Simulation summary

crystal, case, method, remark, "segregation energy relative to the equivalent site in bulk NiAl (negative if bound), most stable site [eV]"
substitutional Cu on the Al site at the Σ7(321)[-111] symmetric tilt grain boundary in CsCl-type NiAl, areal solute density 1.09 atoms/nm², RPBE, not checked against measurements, -0.32